gaseous Se(NCO)2, name: bis(isocyanato)selenium; CCSD(T)//ωB97X-D3(BJ) (remark: not checked against measurements); IE_v: 9.26 eV; ionization energy (adiabatic): 8.85 eV; adiabatic electron affinity EA_ad: 2.25 eV; vertical detachment energy of the anion: 3.99 eV
gaseous TaF4(SMe), name: tetrafluoro(methanethiolato)tantalum; ωB97M-V//ωB97X-D3(BJ) (remark: not checked against measurements); IE_v: 10.22 eV; ionization energy (adiabatic): 9.28 eV; VEA: 0.95 eV; adiabatic electron affinity EA_ad: 1.44 eV; vertical detachment energy of the anion: 2.01 eV
gaseous AlF(OH)2, name: fluorodihydroxoaluminium; CCSD(T)//ωB97X-D3(BJ) (remark: not checked against measurements); IE_v: 12.54 eV; ionization energy (adiabatic): 11.65 eV; adiabatic electron affinity EA_ad: 0.28 eV; vertical detachment energy of the anion: 1.29 eV
gaseous W(CO)(NO), name: carbonyl(nitrosyl)tungsten; ωB97M-V//ωB97X-D3(BJ) (remark: not checked against measurements); IE_v: 7.38 eV